Crystal & Space group & Case & Theory & Result \\
\hline
MgZnO2 & Pmmn & +2% biaxial strain in the (100) plane & optB88-vdW & energy difference ΔE with respect to the unstrained lattice 8.449 meV/atom; direction-averaged in-plane stress σ$_{ip}$ (positive for tension) 6.630 GPa \\
Zr2N2Se & P63/mmc & -0.5% biaxial strain in the (0001) plane & r²SCAN & energy difference ΔE with respect to the unstrained lattice 0.785 meV/atom; direction-averaged in-plane stress σ$_{ip}$ (positive for tension) -1.686 GPa \\
trigonal MgTlBiCl$_{6}$ & No. 149 & +2.4% biaxial strain in the (11-20) plane, other dimensions held & PBEsol & energy difference ΔE with respect to the unstrained lattice 4.029 meV/atom; direction-averaged in-plane stress σ$_{ip}$ (positive for tension) 0.835 GPa \\
rhombohedral MgInAlO$_{4}$ & No. 160 & +3% uniaxial strain along [0001] & MS0 & energy difference ΔE with respect to the unstrained lattice 6.484 meV/atom; tension-positive uniaxial stress 6.221 GPa \\